Formula; Symmetry; Case; Theory; Remark; Result
TaWCN; P3m1; 1 + 1 superlattice; PET-OMat-S (machine-learned potential); -; bulk modulus 235 GPa
ZrSeTe; -; sheet, two layers, parallel, Te over Se; DFT-r2SCAN; doubtful; electron affinity 5.23 eV
Pt2STe; -; ultrathin sheet, two monolayers stacked with a 180° twist, sulfur above tellurium; DFT (LDA); doubtful; work function 4.83 eV
Bi2SeTe2; -; ultrathin sheet, 2L, parallel, top-layer Te over bottom-layer Se; PBE+D3(BJ); -; binding energy of the two layers 0.426 J/m²
ZrSSe; -; ultrathin sheet, 2L, parallel orientation, Se eclipsing Se; PBE+D3(BJ); -; calculated band gap 0.52 eV
MoSe2; -; sheet, two layers, parallel, Se over Mo; DFT (LDA); doubtful; ionization energy 5.14 eV
cadmium iodide; -; ultrathin sheet, 2L, parallel, top-layer I over bottom-layer Cd; DFT-r2SCAN; -; electron affinity 3.93 eV
MgHgTe2; P3m1; -; DFT-PBEsol; doubtful: the gap is so narrow that the bands may be inverted; mean electron effective mass 0.04 m_e
zinc mercury sulfide ZnHgS2; Pmn21, No. 31; -; DFT-PBE; doubtful: it includes the strain energy of another functional's geometry; formation energy -0.47 eV/atom
tin dioxide; -; ultrathin sheet, bilayer, parallel stacking, O above subsurface O; DFT-PBEsol; -; ionization energy 8.36 eV
GaBP2; P3m1; -; PET-OMAD-S (machine-learned potential); -; formation energy -0.16 eV/atom
intermetallic YFeNi3Pt; P-6m2, No. 187; -; DFT-PBEsol; -; "lattice constant a 4.953 Å; lattice constant c 4.047 Å; density 9.963 g/cm³; mean distance to the nearest neighbour 2.505 Å; mean distance from Pt to its 6 nearest neighbours 2.502 Å"